Computed values

cleavage of free GeH2(GeH3)⁺ into GeH(GeH3) and H with the charge retained on the H fragment / ωB97M-V//ωB97X-D3(BJ) (remark: not checked against measurements) / dissociation energy (T = 0 K) 8.52 eV
2H-MoSe2 (space group P63/mmc) with As replacing 2.08% of the Se atoms (6.7×10²⁰ cm⁻³), layered bulk, neutral dopants in a periodic supercell, undoped r2SCAN+rVV10 lattice parameters, without SOC / LAK on r2SCAN+rVV10 geometries (remark: the same calculation in HSE06 missed its lab check; the sampled k-points may miss some valleys) / hole effective mass from the plasma frequency (undoped host in jellium, same p) 0.993 mₑ / unscreened plasma frequency ħω_p (undoped host, same hole density, compensating jellium) 0.967 eV
dissociative attachment process e + CF3CF2CH3 → F⁻ + CH3CFCF3 in the gas phase, parent molecule: 1,1,1,2,2-pentafluoropropane / B2GP-PLYP-D3(BJ)//ωB97X-D3(BJ) (remark: not checked against measurements) / thermochemical onset at 0 K 1.62 eV
amorphous phase of La2Si2O7, reaction Si-O + H2O → Si-OH + H-O of one molecule with one Si-O bond, at one 1.62 Å bond selected for low product energy, attacked Si coordinated by 4 O, leaving O by 1 Si and 2 La, its other bonds at 100° and 145° to the breaking bond / rev-vdW-DF2 on r2SCAN+rVV10 geometries (remark: barely checked against measurements; a learned potential made the glass; other bonds change too; probably about 0.2 eV too low, to judge by coupled cluster on molecules; the search is unsure in glasses with a metal; a higher saddle may lie on the way) / ΔE‡ (relative to the separated gas molecule and glass) 0.67 eV
aqueous Si-O scission with NH3 as the etching species (Si(OH)2F-OSi(OH)3 cluster for SiO2), 3 additional explicit H₂O, etchant at 1 mol L⁻¹, alternative pathway (associative) rather than the lowest found / ωB97M-V/C-PCM//B3LYP-D4 (remark: this method missed its lab check) / Gibbs energy of activation at 25 °C taken as the largest increase from the reactants or any preceding minimum 109.4 kJ mol⁻¹
bare TiSi2 (001) substrate (C54 phase), F atom (in F3S; bonded to S; F-S 1.59 Å; one of 2 alike) of reacted SF6 (split into F3S (on Si) and 3 × F (on Ti)), areal coverage of 0.64 per square nanometer / RPBE ΔSCF on r2SCAN+rVV10 geometries (remark: its lab check passed, but had no case like this; the thin slab distorts; the surface is metastable, as it has a lower form; other products may be lower) / F 1s BE (vs. E_F, one-point calibration to experiment) 686.24 eV
neutral complex [InF2(OH)(H2O)3] in water, octahedral, S = 0 / ωB97M-V/SMD//B3LYP-D4 with no outer waters / HOMO energy level (E_HOMO) -10.644 eV / lowest unoccupied molecular orbital (LUMO) energy (state may be diffuse) 0.189 eV / solvation energy from a continuum solvent model -202.4 kJ mol⁻¹ / electric dipole moment 11.69 D
cluster of 6 Mn atoms on Cu(111), without surface reaction / RPBE (remark: the same calculation in r2SCAN+rVV10 missed its lab check) / energy of the heaped or upright form less the flat-lying form 0.48 eV
α-gallium(III) nitride, Pd_Ga defect, total spin moment of 2 μB in the +1 charge state and 3 μB in the 0 charge state / r2SCAN meta-GGA (remark: the carrier changes its orbital on the way; from an extrapolated curve; such barriers missed their lab check, and real ones can be far lower) / ΔE_b for hole capture, q = 0 (classical, from potential energy curves along the configuration coordinate) 0.01 eV
Ga2O3 (amorphous), Ga atom (neighbours O at 1.81, 1.86, 1.89 and 1.90 Å; nearest metal Ga at 2.74 Å; 3.11 Å from the defect) at an O vacancy (charge +1; the missing O was bonded to 3 Ga; nearest metals Ga at 1.7 Å, Ga at 1.8 Å, Ga at 2.1 Å, Ga at 3.1 Å and Ga at 3.1 Å) / r2SCAN meta-GGA (remark: not checked against measurements; a learned potential made the glass; this method's Ga and In couplings were 30 to 70% too small in two measured radicals; the isotropic part lacks core polarization; this form is never the stable one in HSE06) / ⁶⁹Ga isotropic hyperfine coupling constant 147 MHz / gallium-69 principal hyperfine value of least magnitude 143 MHz / intermediate-magnitude ⁶⁹Ga A-tensor principal component 143 MHz / largest-magnitude principal value of the ⁶⁹Ga hyperfine tensor 154 MHz
Si-terminated HfSi(210) (unit cell with b < c < a) with an adsorbed layer of CH, periodic surface cell of 1.07 square nanometres / optB88-vdW//rev-vdW-DF2 (remark: not checked against measurements) / mean reaction energy per adsorbate for forming the adlayer from CH4(g) and H2(g), at 0.9 nm⁻² 1.04 eV / mean reaction energy per adsorbate for forming the adlayer from CH4(g) and H2(g), at 3.7 nm⁻² 1.08 eV / mean reaction energy per adsorbate for forming the adlayer from CH4(g) and H2(g), at 5.6 nm⁻² 1.20 eV / mean reaction energy per adsorbate for forming the adlayer from CH4(g) and H2(g), at 7.5 nm⁻² 1.27 eV / mean reaction energy per adsorbate for forming the adlayer from CH4(g) and H2(g), at 8.4 nm⁻² 1.35 eV / mean reaction energy per adsorbate for forming the adlayer from CH4(g) and H2(g), at 9.4 nm⁻² 1.44 eV
gas-phase reaction Al(iPr-amd)(CH3)2 → Al(CH3CH(CH3)NC(CH2)NCH(CH3)CH3)(CH3) + CH4, iPr-amd: N,N'-diisopropylacetamidinate / r2SCAN+rVV10//PBE0-D3(BJ) (remark: not checked against measurements) / Δ_rH(298 K) 142.2 kJ mol⁻¹
α-cristobalite SiO2(101) with 4.9 single silanols per nm², cell's unreacted O-H bonds (2, held in place) around the step O-H* + Hf(OMe)4 → O-Hf(OMe)3* + MeOH, 1.6 nm² cell / PBEsol Born charges (remark: not checked against measurements; the product may have lower forms; rough, from few k-points) / ΣI_IR of their stretches (after the step, E ∥ surface normal) 19 km/mol
BiPtSe (P2_13), r2SCAN-relaxed structure / HSE06 + Boltzmann transport with a constant mean free path (remark: the same calculation in r2SCAN missed its lab check; the mean Hall coefficient's sign depends on the scattering that is assumed) / ordinary Hall coefficient R_0 in the weak-field limit at 295 K (negative for electron-like carriers) 2.95 ×10⁻¹⁰ m³/C
near-interface Si vacancy in a pseudomorphic Si0.75Ge0.25/Si(001) heterostructure, d = 2.0 Å into Si from interface 1, 4 bonded Si neighbours / r2SCAN meta-GGA (remark: one site in one model; shallow levels aren't counted; a nearby site is lower; a lower state of another sort isn't counted) / charge state with minimum formation energy at the Si0.75Ge0.25 VBM 0.00 e / most stable defect charge when the Fermi energy is at the bottom of the Si0.75Ge0.25 conduction band -2 e
one K atom dissolved in the fluorosilicate dielectric (SiOF) with 7% F, +1 charge state, average over supercells / PBEsol on r2SCAN geometries (remark: not checked against measurements; the glass is a bond-switching model) / E_m (10 Å, from lowest-energy site) 0.90 eV